First-principles data

* K4H3I [Pm-3m]: PET-OMAD-S (machine-learned potential) ΘD (elastic) 234.8 K
* CuPt-ordered InAlP2 [R3m]: PBEsol ΘD (elastic) 374.6 K
* tetragonal CuAlTe2 [I-42d]: PBEsol ΘD (elastic) 242.2 K [measured: Debye temperature 303 K (chalcopyrite)]
* In3P2Sb [Imm2]: PBEsol ΘD (elastic) 251.3 K
* hexagonal LiAgGe [P6_3/mmc]: PBEsol ΘD (elastic) 244.2 K
* CsAu3Se2 [P-3m1]: PBEsol ΘD (elastic) 93.47 K
* ScInN2 [R-3m]: PBEsol ΘD (elastic) 621.8 K
* hexagonal IrCu [P-6m2]: r2SCAN ΘD (elastic) 337.6 K